Calculated properties

compound; space group; method; result
monoclinic HgMgCd₄Se₅Te; Cm; hybrid DFT (HSE06); "density 5.577 g/cm3; mean NN distance 2.650 angstrom; lattice parameter a 16.18 angstrom; b-axis lattice constant 4.387 angstrom; cell length c 10.42 angstrom; interaxial angle β in the conventional cell 105.4 degrees"
NbCu3; P4/mmm; DFT-PBEsol; "density 9.114 g/cm3; mean NN distance 2.534 angstrom; lattice parameter a 2.644 angstrom; cell length c 7.389 angstrom; average distance from the Nb site to its 12 nearest neighbors 2.726 angstrom"
tetragonal GaZn₂AuSr; I4mm; DFT (r2SCAN); "density 7.787 g/cm3; mean NN distance 2.718 angstrom; lattice parameter a 4.403 angstrom; cell length c 10.67 angstrom; average distance from the Sr site to its 18 nearest neighbors 3.485 angstrom"
rhombohedral Cd₂Sc₂C; R3̄m; DFT (r2SCAN); "density 5.714 g/cm3; mean NN distance 2.602 angstrom; lattice parameter a 3.299 angstrom; cell length c 30.23 angstrom; average distance from the Cd site to its 13 nearest neighbors 3.273 angstrom"
rhombohedral GeNH₆F; R3m; r2SCAN+D3(BJ); "density 2.032 g/cm3; mean NN distance 1.319 angstrom; lattice parameter a 4.598 angstrom; average distance from the Ge site to its 3 nearest neighbors 1.509 angstrom"
RbTaSe2; P-6m2; DFT (r2SCAN); "density 7.410 g/cm3; mean NN distance 2.808 angstrom; lattice parameter a 3.623 angstrom; cell length c 8.364 angstrom; average distance from the Rb site to its 6 nearest neighbors 3.318 angstrom"
orthorhombic ordered V₃Mo₁.₅W₀.₅; Amm2; DFT (r2SCAN); "density 9.144 g/cm3; mean NN distance 2.625 angstrom; lattice parameter a 4.310 angstrom; b-axis lattice constant 4.328 angstrom; cell length c 15.13 angstrom; mean interatomic distance between tungsten and its 8 nearest neighbouring atoms 2.640 angstrom"
hexagonal ordered MoAs₀.₄P₀.₆; P6̄m2; DFT (r2SCAN); "density 7.958 g/cm3; mean NN distance 2.473 angstrom; lattice parameter a 3.272 angstrom; cell length c 16.26 angstrom; average distance from the Mo site to its 6 nearest neighbors 2.493 angstrom"